First-principles data

r2SCAN on HSE06 geometries run on monoclinic HfO2 in P21/c, Ru on Hf's site, charge 0, spin 1, about C1 symmetry finished: net spin on all the Hf atoms = 0.02 electrons, net spin on all the O atoms = 0.46 electrons, net spin on all the Ru atoms = 1.52 electrons
PBEsol on HSE06 geometries run on hafnon (hafnium silicate), Hf-site vacancy, spin-1/2 center with charge -1 and roughly C1 symmetry (remark: this charge is never the stable one) finished: net spin on all the Hf atoms = -0.01 electrons, net spin on all the O atoms = 1.02 electrons, net spin on all the Si atoms = -0.01 electrons
HSE06 run on ordered Hf0.5Zr0.5O2 in Pc, oxygen–zirconium divacancy, polar orthorhombic polymorph, (001) planes occupied alternately by hafnium and zirconium, net charge -3, electron spin 1/2, at the oxygen position averaging 2.11 Å from 1 Hf and 2 Zr, symmetry close to C1 finished: net spin on all the Hf atoms = 0.33 electrons, net spin on all the O atoms = 0.36 electrons, net spin on all the Zr atoms = 0.32 electrons